{"formula": "bilayer of α-In2Se3-type Ga2S3 (fourfold side down) on α-In2Se3-type Ga2S3 (fourfold side up) midway between AcBbA BaAcB and AcBbA CbBaC stacking", "case": "stacking notation starts at the bottom, capitals mark anions", "xc": "optB86b-vdW", "remark": "not checked against measurements; sensitive to the choice of valence shells", "energy relative to AcBbA BaAcB stacking [meV per unit cell]": 13.12, "d_int (distance between the layers' facing atomic planes) [Å]": 3.244}